First-principles data

At the DFT (PBEsol) level, CrWN$_2$ (Cm) shows a formation energy of -0.53 eV per atom.
At the r2SCAN50 level, In$_2$Al$_6$As$_7$P (P3m1) shows a theoretical band gap of 3.96 eV.
At the r2SCAN meta-GGA level, Ruddlesden-Popper Ba$_4$Zr$_3$S$_{10}$ (I4/mmm) shows a formation energy of -2.19 eV per atom.
At the TASK level, Li$_2$MgSnTe$_4$ (I$\bar{4}$) shows an electron effective mass of 0.68 electron masses.